DFT results

Formula; System; Method; Average bond distance r(Ba–F) [Å]; Average barium–hydroxide bond distance [Å]; d_avg(Ba–OH₂) [Å]; Number of hydrogen bonds accepted from the solute by outer-shell water molecules; Number of H-bonds accepted from outer-shell waters
water-solvated [BaF(OH)(H2O)4] complex; roughly pentagonal pyramidal, singlet; B3LYP-D4/C-PCM with 12 explicit outer waters; 2.607; 2.650; 2.793; 8; 5